| Crystal | Space group | Case | Method | Remark | Result |
|---|---|---|---|---|---|
| ordered WSe₁.₅S₀.₅ | Cm, monoclinic | atomically thin sheet, 1 monolayer | rev-vdW-DF2 | - | hole mass (harmonic mean over directions) 0.449 m_e |
| YNi2B2C | I4/mmm | - | PBE | - | volume 11 Å³/atom |
| KNaH2 | P4/mmm | - | PBE | - | shear modulus (Hill average) 13.49 GPa; Young's modulus (Hill average) 32.23 GPa; energy of mixing from NaH and KH in the Fm-3m structure 54.59 meV/atom; Poisson's ratio (Hill average) 0.195; longitudinal speed of sound in a polycrystal 5.007 km/s; transverse speed of sound in a polycrystal 3.083 km/s |
| zinc-blende ZnS(110) | - | 5.7 Å thick layer | LDA | doubtful: it includes the strain energy of another functional's geometry | surface energy 0.8 J/m2 |
| ordered MgSi₀.₅Ge₀.₅N₂ | Pc, monoclinic | - | PBE | - | hole mass (harmonic mean over directions) 1.699 m_e; energy of mixing from MgGeN2 and MgSiN2 in the Pna21 structure 3.096 meV/atom |
| In7As6Sb | R3m | Hg substituting for In (site 1 of 7), 14.3% Hg | HSEsol | - | calculated gap between filled and empty levels 0.000 eV |
| Si2SeS3 | C2 | - | PBEsol | - | mean distance from S to its 2 nearest neighbours 2.148 Å; mean distance from Se to its 2 nearest neighbours 2.282 Å |
| ordered Ge₀.₅Si₀.₅O₂(100) | Pmn2₁, orthorhombic | 6.9 Å thick layer | PBE0@PBE | - | calculated smallest direct gap 3.862 eV |